Compound, Symmetry, Case, Theory, Remark, Result
rhombohedral ordered In₀.₅Ga₀.₅Bi, R3m, -, optB86b-vdW, -, density of states within about 0.2 eV of the Fermi level 0.113 states/eV per atom
tetragonal Pb₂ZrTiO₆, P4mm, -2% (001) biaxial strain, PBE, -, volume 14.6 Å³ per atom
trigonal Sr₅Mn₅O₁₄, P-3m1, -, PBE+U, -, net moment 0.71 μB per atom
hexagonal LuH₃O₃, P6₃, +3% (11-20) biaxial strain, PBE, -, mean electron mass 0.45 electron masses
orthorhombic AuAgSn₈, C222, +0.75% (001) biaxial strain, PBEsol, -, lattice constant a 6.554 Å; lattice constant b 11.77 Å; lattice constant c 6.501 Å; density 8.306 g/cm³; mean distance to the nearest neighbour 2.862 Å; shortest distance from Ag to its first shell of neighbours 2.866 Å
orthorhombic VTiSi₂, Pmmm, -, PBE, -, density 4.659 g/cm³; mean distance to the nearest neighbour 2.551 Å; lattice constant a 3.440 Å; lattice constant b 3.769 Å; lattice constant c 4.260 Å; mean distance from the V site to its 12 nearest neighbours 2.711 Å
GeSi7C8, R3m, -, SevenNet-0 (machine-learned potential), -, lowest optical phonon at the zone centre (negative if imaginary) 80.44 cm⁻¹
BiCl₃, -, freestanding sheet, PBEsol, -, electron affinity 4.33 eV
InGa3O6, R-3, R-3 order with 12% unlike pairs, PBE, doubtful: it includes the strain energy of another functional's geometry, energy relative to the R3 order 2.264 meV/atom
orthorhombic Cu₂AlGaO₄, Imm2, "+1% equibiaxial strain in (001), other strain components zero", r2SCAN, -, mean electron mass 0.55 electron masses
ordered InSe₀.₅S₀.₅, -, "freestanding sheet, uniaxially strained in-plane by +4%, normal to a shortest lattice vector", PBEsol+D3, -, ionization potential 6.06 eV
hexagonal ScNbFe₄, P-6m2, P = 2.5 GPa, r2SCAN, -, density of states within about 0.4 eV of the Fermi level 0.601 states/eV per atom; spin polarisation near the Fermi level 6.08 %; largest spin moment on one atom 2.398 μB